With r²SCAN with HSE06 band edges, we obtain for Er<sub>3</sub>Si<sub>5</sub> deposited on InAs(110) (remark: this method failed a lab check: a barrier's change between two contacts on one III–V crystal; this method failed a lab check: a barrier's change between two nitrides or other such compounds on Si or Ge; 4f levels left out) a Schottky barrier Φ<sub>n</sub> of -0.56 eV and a Schottky barrier Φ<sub>p</sub> of 0.81 eV.